Simulation summary

Formula; Space group; Case; Functional; Remark; Result
Nb4O5; No. 137; -; rev-vdW-DF2; "not checked against measurements; open d shells are described poorly without a U"; "G_f at 200 °C vs. solid Nb and O2 gas at 1 bar (harmonic) -2.046 eV atom⁻¹; G_f at 300 °C vs. solid Nb and O2 gas at 1 bar (harmonic) -1.991 eV atom⁻¹; G_f at 400 °C vs. solid Nb and O2 gas at 1 bar (harmonic) -1.935 eV atom⁻¹"
gaseous Co(allyl)(CO); -; name: (allyl)(carbonyl)cobalt; ωB97X-D3(BJ); -; "shortest center-to-ligand Co-C distance 1.807 angstrom; longest Co(center)–C(ligand) distance 2.189 angstrom; C-Co-allyl angle 143 degrees"
SiH2 adsorbed on hydroxylated m-HfO2(-111), 2.3 terminal + 2.3 bridging OH nm⁻²; -; non-dissociative adsorption, θ = 0.76 nm⁻²; ωB97M-V//r2SCAN+rVV10; not checked against measurements; binding energy to the surface (negative if bound) -2.44 eV
clean tungsten (110) surface; -; "reaction [C3H9O3Si]* + Hf(NMe2)4 → NMe2* + [C3H9O3Si]Hf(NMe2)3* (Hf(NMe2)4 = tetrakis(dimethylamido)hafnium) at a full inhibitor layer of trimethoxy(phenyl)silane (bound by SiPh(OMe)3 → SiC9H13O3* + ½ H2; 1.3 per nm²), 1.48 nm² supercell, gas pressure 10 Pa"; transition-state theory on r2SCAN+rVV10; "not checked against measurements; from a constrained structure, not a true saddle; with estimated vibrations"; "log10 of the pre-exponential factor for the reaction from the adsorbed state in s⁻¹ at 250 °C 8.5; log10 of the first-order rate constant for reaction of the adsorbed species, in s⁻¹, at 250 °C -1.3"
clean (111) surface of palladium; -; etch step CF4(g) → CF3 (on 1 Pd) + F (on 3 Pd) (CF4 breaking its C-F bond), A = 1.05 nm² per surface cell; RPBE//r2SCAN+rVV10; "not checked against measurements; its electronic state is in doubt"; "forward activation barrier starting from the adsorbed reactant 2.46 eV; ΔE_TS (relative to the separated reactants) 2.67 eV; backward reaction barrier 1.46 eV; maximum energy climb along the reaction path, from any state to a later one 2.67 eV"
the aqueous equilibrium [Sr(H2O)9]²⁺ + NO3⁻ ⇌ [Sr(NO3)(H2O)8]⁺ + H2O; -; ligand, in any protonation state: nitrate; ωB97M-V/SMD//B3LYP-D4 with no outer waters; "this method missed its lab check; the method's mean absolute error on like measurements is 8.1 log units"; "binding constant expressed as log10 K at 25 °C 0.0; Δ_rG° at 25 °C 0.0 kJ mol⁻¹"
surface reaction Al(CH3CH(CH2)CH3)2(acac)(ads) → Al(CH3CH(CH2)CH3)2(ads) + acac(ads) on Al/Ni-terminated NiAl(110); -; acac: acetylacetonate; harmonic transition-state theory on RPBE//rev-vdW-DF2; "only an estimate, as no saddle converged; the reactant is unbound in this method, so this means little"; "log₁₀ of the forward rate constant k_f (s⁻¹) at 200 °C 6.1; log₁₀ of the forward rate constant k_f (s⁻¹) at 300 °C 7.7; log₁₀ of the forward rate constant k_f (s⁻¹) at 400 °C 8.7"
interstitial Cu in amorphous Si2N2O; -; q = +2, midgap Fermi level, mean over the most stable site in each supercell; HSE06 on r2SCAN geometries; "not checked against measurements; a learned potential made the glass; the guest binds to a flaw of the glass in some cells; the glass settled further in some cells"; solution energy referenced to the isolated Cu atom 0.61 eV
dissociative electron attachment to gas-phase OCH3 yielding H⁻ and HCHO; -; parent molecule: methoxy radical; ωB97M-V//ωB97X-D3(BJ); not checked against measurements; thermochemical threshold at 0 K 0.18 eV
substrate-free ultrathin film of anatase-type TiO2 (parent space group I41/amd, (100) orientation, 8 cation layers); -; relaxed in-plane lattice parameters, as-cut surface areas, clean surfaces; one-shot HSE06 on r2SCAN+rVV10 orbitals and geometries; "this method missed its lab check; the k-mesh can miss a band edge"; IE from the bulk valence band edge (two-face mean) 8.06 eV
amorphous indium gallium zinc oxide with an atomic ratio of In:Ga:Zn = 3:1:2; -; "In atom (bonded to 4 O; 3.35 Å from the defect) at interstitial H (charge -1; as H on metal; nearest metals In at 1.7 Å, Ga at 2.9 Å, In at 3.0 Å, In at 3.4 Å and In at 3.4 Å)"; HSE06 on r2SCAN geometries; "such values missed their lab check, which had only other elements; a learned potential made the glass; usually not the lowest form at this charge; the sign means little, as η is near 1"; indium-115 quadrupolar coupling C_Q -293 MHz
reaction AlH2(N(CH3)2)* → AlH2* + N(CH3)2* on Al-terminated θ-CuAl2(001); -; -; RPBE//rev-vdW-DF2; -; "energy barrier for the surface reaction from the adsorbed initial state 0.82 eV; apparent activation energy relative to the gas-phase reactant -0.60 eV"